Simulation summary

[LAK on r2SCAN geometries] amorphous oxide with a metal composition of In:Ga:Zn = 1:3:2, O atom (bonded to 3 Ga and 1 Zn at 1.86 to 2.09 Å), pristine, quenched model 5 (remark: such values missed their lab check; a learned potential made the glass): ¹⁷O QCC (C_Q) = 1.93 MHz
[LAK on r2SCAN geometries] amorphous InGaZnO4 generated with a cooling rate of 270 K/ps, O atom (bonded to 1 Ga and 2 Zn; 3.39 Å from the defect) at an O vacancy (charge 0; the missing O was bonded to 1 In and 2 Ga; nearest metals Ga at 1.7 Å, In at 2.0 Å, Ga at 2.1 Å, Ga at 3.0 Å and Zn at 3.3 Å) (remark: such values missed their lab check; a learned potential made the glass): ¹⁷O QCC (C_Q) = 4.51 MHz